| formula | functional | remark | E_a from the adsorbed reactant [eV] | TS energy vs. gas-phase reactant [eV] |
|---|---|---|---|---|
| SiH3I(a) → SiH3(a) + I(a) on the Si-terminated (112) face of the tetragonal polymorph of WSi2 | r2SCAN+rVV10//rev-vdW-DF2 | the same calculation in rev-vdW-DF2 missed its lab check | 0.15 | -0.37 |